At the ωB97M-V//PBE0-D3(BJ) level, the gas-phase reaction Al(N(CH3)2)2Cp → AlH(N(CH3)2)Cp + CH3NCH2 (remark: this method missed its lab check on main-group barriers) shows a ΔH‡_298 (single step) of 179.0 kJ mol⁻¹.